At the r2SCAN+DMFT at 600 K with no U on the anions level, tetragonal Ti₄N₅ (I4/m) shows a daylight transmittance at a film thickness of 10 nm from dynamical mean-field theory of 43.1 %, a solar absorptivity of the planar metal surface from dynamical mean-field theory of 63 %, an absorption coefficient at a wavelength of 633 nm from dynamical mean-field theory of 14.2 per μm, a reflectivity at 633 nm (DMFT) of 30 % and a calculated paramagnetic-state gap in the dynamical mean-field theory calculation of optical properties of 0.0 eV. At the r2SCAN+DMFT at 600 K with no U on the anions level, orthorhombic Na₂CuO₂ (Cmc2₁) (remark: as a metal, which may be false) shows a daylight transmittance at a film thickness of 10 nm from dynamical mean-field theory of 59.3 %, a reflectivity at 633 nm (DMFT) of 27 % and a calculated paramagnetic-state gap in the dynamical mean-field theory calculation of optical properties of 0.0 eV.